First-principles data

r²SCAN+rVV10 predicts that the V₃Sb(110)/SrHg(110) interface has a work of separation W_sep of 2.13 J m-2, a shortest distance across the interface of 2.64 angstrom and a contact potential difference (CPD) of 0.923 eV.